Relaxed structures from a DFT study of Cl on O's site next to Mg on Zr's site in ZrO2 (P21/c); on the O site with 3 Zr at 2.05 to 2.16 Å

They can include metastable forms, forms that only their symmetry keeps from distorting, and reference structures, such as a clean host or a free molecule. Many lattices were held, and may come from another functional. Learned potentials proposed many of the starting structures, and made any amorphous part.

A supercell with the defect (1 Cl, 1 Mg, 95 O and 47 Zr atoms, charge +3), relaxed in r2SCAN:
144
Lattice="-4.2917 -10.4497 -5.2508 4.2917 -10.4497 5.2508 -11.1685 5.2249 5.2802" pbc="T T T"
Zr -3.345 -10.177 -3.723
O -4.96 -9.108 -2.752
O -4.439 -11.767 -2.526
O -4.457 -6.558 -2.498
O -7.768 -9.579 -1.851
O -2.625 -14.806 -1.81
O -2.62 -9.555 -1.818
O -2.609 -4.352 -1.632
Zr -6.069 -10.667 -1.522
Zr -6.04 -5.436 -1.501
Zr -3.783 -13.276 -1.061
Zr -8.977 -8.069 -1.111
Zr -3.819 -8.057 -1.095
O -2.091 -17.42 -0.819
O -2.072 -12.183 -0.801
O -7.269 -12.125 -0.768
O -7.262 -6.963 -0.812
O -12.426 -6.92 -0.778
O -2.077 -6.934 -0.82
O -2.434 -2.043 -0.66
O -0.198 -19.579 -0.119
O -5.386 -14.401 -0.123
O -0.214 -14.411 -0.108
O -10.566 -9.176 -0.097
O -5.397 -9.205 -0.127
O -0.256 -9.176 -0.095
O -10.548 -3.945 -0.097
O -0.295 -3.938 -0.125
O -5.241 -3.979 0.049
O -4.915 -11.727 0.103
O -10.074 -6.5 0.129
O -4.946 -6.547 0.112
O -3.057 -13.943 0.824
O -8.22 -8.765 0.788
O -3.081 -8.669 0.831
O -13.336 -3.472 0.834
O -8.215 -3.505 0.833
Zr -1.367 -18.083 1.107
Zr -6.477 -12.836 1.107
Zr -1.339 -12.826 1.129
Zr -6.542 -7.656 1.089
Zr -11.641 -7.617 1.128
Zr -1.357 -7.593 1.101
Zr -11.612 -2.379 1.134
Zr -6.507 -2.404 1.159
Zr -1.153 -2.354 1.2
Zr -4.239 -15.46 1.538
Zr 0.832 -15.532 1.491
Zr -4.27 -10.231 1.514
Zr -9.408 -5.018 1.531
Zr 0.933 -5.012 1.534
Zr -4.279 0.208 1.51
Zr -9.415 -10.24 1.554
Zr 0.841 -10.238 1.553
Zr -4.395 -5.141 1.601
O -2.514 -5.964 1.708
O -2.507 -16.559 1.839
O -2.576 -11.312 1.797
O -12.837 -6.101 1.844
O -2.563 -1.043 1.769
O -7.666 -0.877 1.84
O -7.712 -11.376 1.872
O -7.684 -6.133 1.856
O -0.676 -14.351 2.521
O -5.803 -14.331 2.52
O -10.989 -9.114 2.536
O -5.844 -9.089 2.519
O -0.668 -9.048 2.525
O -10.972 -3.895 2.541
O -0.63 -3.837 2.516
O -5.824 1.341 2.511
O -5.874 -3.901 2.595
O -5.344 -17.018 2.748
O -5.347 -11.781 2.744
O -0.307 -11.707 2.715
O -5.348 -6.552 2.748
O -0.236 -6.518 2.738
O -10.506 -11.808 2.765
O -10.501 -6.586 2.77
O -10.439 -1.383 2.762
O -5.346 -1.346 2.771
Cl 2.041 -13.276 3.149
O -3.384 -4.112 3.165
O -8.62 -14.746 3.419
O -3.522 -9.552 3.437
O -3.471 -14.807 3.464
O 1.646 -9.625 3.497
O -8.645 -9.543 3.47
O -8.661 -4.381 3.471
O -8.629 0.883 3.463
Zr -6.902 -15.884 3.745
Zr -6.911 -10.655 3.737
Zr -1.812 -10.62 3.737
Zr -1.773 -5.383 3.704
Zr -12.072 -10.666 3.752
Zr -12.062 -5.441 3.759
Zr -6.955 -5.436 3.777
Zr -11.92 -0.322 3.772
Zr -6.908 -0.221 3.76
Mg -0.19 -13.085 4.119
Zr -9.799 2.39 4.149
Zr -4.67 -13.28 4.152
Zr -9.782 -13.24 4.178
Zr -4.67 -8.051 4.159
Zr -9.848 -8.048 4.186
Zr 0.454 -8.027 4.157
Zr -9.811 -2.882 4.197
Zr -4.679 -2.814 4.156
O -2.907 -12.248 4.419
O -2.986 -6.859 4.414
O -8.111 -12.126 4.515
O -8.124 -6.957 4.536
O -8.101 -1.752 4.467
O -1.114 -9.134 5.134
O -6.243 -9.158 5.152
O -6.245 -3.954 5.186
O -11.053 3.998 5.337
O -10.939 -11.714 5.394
O -5.753 -11.704 5.377
O -0.73 -11.66 5.413
O -10.913 -6.496 5.408
O -5.759 -6.486 5.371
O -0.614 -6.485 5.365
O -10.886 -1.281 5.397
O -5.773 -1.271 5.392
O -3.9 -8.706 6.047
O -3.851 -3.575 5.977
O 1.233 -8.744 6.056
O -9.06 -3.537 6.114
O -9.127 1.775 6.088
O -9.048 -8.759 6.2
Zr -7.261 -7.637 6.351
Zr -2.173 -7.601 6.355
Zr -7.353 -2.393 6.36
Zr -5.066 -10.231 6.77
Zr -5.063 -5.006 6.779
O -3.386 -6.124 7.096
O -8.534 -0.872 7.082
O -8.541 -11.323 7.162
O -8.58 -6.158 7.196
O -6.633 -9.155 7.776
O -6.689 -3.899 7.799
O -6.206 -6.572 7.998
Zr -7.704 -5.272 8.947
